Within rev-vdW-DF2, Ni(PF$_3$)$_4$* dissociation into Ni(PF$_3$)$_3$* and PF$_3$* on the Al/Ni-terminated NiAl(110) surface is found to have a length of the breaking Ni-P bond in the transition state of 3.19 Å, a rigid-slab imaginary frequency at the first-order saddle point, given as a positive number of 55 cm-1, a net charge on the adsorbate at the saddle point (Bader partitioning) of -0.21 e and a ΔZPE‡ (forward) of -0.06 eV.